Simulation summary

compound  space group  method  remark  Fröhlich binding energy for holes [meV]  electron Fröhlich polaron binding energy [meV]
perovskite CaO<sub>3</sub>Sn  -  r²SCAN  -  357  117
Hf<sub>3</sub>O<sub>8</sub>Sr<sub>2</sub>  No. 12  r²SCAN  -  368  240
BC<sub>4</sub>N<sub>4</sub>Rb  No. 88  r²SCAN  The slope is steeper than 3 meV/K, far beyond any that we have tested, so it's doubtful  263  305
tetragonal NbO<sub>5</sub>P  -  r²SCAN  -  297  309
ordered Ga<sub>0.75</sub>Al<sub>0.25</sub>N  No. 8  r²SCAN  -  144  49
Bi<sub>2</sub>O<sub>2</sub>Se  No. 139  r²SCAN  -  63  28
greenockite (CdS)  -  r²SCAN  -  47  20
HfS<sub>2</sub>  No. 166  r²SCAN  -  65  49
ordered Sn<sub>0.75</sub>Ge<sub>0.25</sub>O<sub>2</sub>  No. 71  r²SCAN  -  193  76
O<sub>3</sub>TiZn  No. 36  r²SCAN  -  246  331
GeO  No. 29  r²SCAN  -  98  91
orthorhombic-I HfO<sub>2</sub>  -  r²SCAN  -  334  195
ordered W<sub>0.5</sub>Mo<sub>0.5</sub>Se<sub>2</sub>  No. 187  r²SCAN  -  1  1
Sr3Al4O9  P-1  r²SCAN  -  620  140
YCuOSe  P4/nmm  r²SCAN  -  68  35
ordered GeSe<sub>0.75</sub>S<sub>0.25</sub>  No. 2  r²SCAN  -  20  12